crystal	space group	system	method	remark	stretching force constant between Na and Si (the nearest Si among the neighbors of Na and of its starting site) [eV/Å²]	stretching force constant between Na and C (the 2 nearest C among the neighbors of Na and of its starting site) [eV/Å²]	stretching force constant between Na and Si (the 2nd to 3rd nearest Si among the neighbors of Na and of its starting site) [eV/Å²]	stretching force constant between Na and C (the 3rd to 4th nearest C among the neighbors of Na and of its starting site) [eV/Å²]	stretching force constant between Na and Si (the 4th nearest Si among the neighbors of Na and of its starting site) [eV/Å²]
4H-SiC	P63mc	Na on C's site, 4H polytype, hexagonal (h) C site, charge +3, Na relaxed off the site, like an interstitial beside a vacancy	GGA-PBEsol	from a small supercell, whose images affect the defect strongly; rough, as a distortion around the defect is nearly unstable	8.4	2.6	7.0	1.2	1.0